Computed values

Formula, Space group, Theory, Mean atomic volume [Å^3/atom]
Ru2LaSi2B, No. 123, HISS, 15